| Formula | Space group | System | Theory | Result | lab value |
|---|---|---|---|---|---|
| BiSbSeTe₂ | Cm, monoclinic | - | PBE+D3(BJ) | cell parameter a 20.14 Å; unit-cell edge length b 4.241 Å; length of lattice vector c 7.334 Å; density 7.095 g/cm^3; average nearest-neighbor distance ⟨dNN⟩ 2.977 Å; interaxial angle β in the conventional cell 96.27 deg | - |
| ordered Mg₀.₅Cd₀.₂₅Zn₀.₂₅S | I-42m, tetragonal | +2.4% isotropic strain within the (001) plane | DFT-PBE | cell parameter a 5.849 Å; length of lattice vector c 10.89 Å; density 3.163 g/cm^3; average nearest-neighbor distance ⟨dNN⟩ 2.429 Å; minimum first-shell distance around Cd 2.585 Å; longest Cd bond length in the first coordination shell 2.585 Å | - |
| NaNbOH3 | P-1 | - | DFT-PBE | cell parameter a 4.869 Å; unit-cell edge length b 5.147 Å; length of lattice vector c 5.886 Å; density 3.129 g/cm^3; average nearest-neighbor distance ⟨dNN⟩ 1.962 Å; minimum first-shell distance around Na 2.183 Å | - |
| BaMnO₃ | P6₃mc, hexagonal | +1.5% isotropic strain within the (0001) plane | DFT-PBEsol | cell parameter a 5.725 Å; length of lattice vector c 4.862 Å; density 5.781 g/cm^3; average nearest-neighbor distance ⟨dNN⟩ 2.083 Å; minimum first-shell distance around Ba 2.822 Å; longest Ba bond length in the first coordination shell 3.630 Å | unstrained BaMnO3 (α, BaNiO3 type, P63mc): a = 5.672 Å (X-ray diffraction), density = 6.06 g/cm³ (pycnometry) |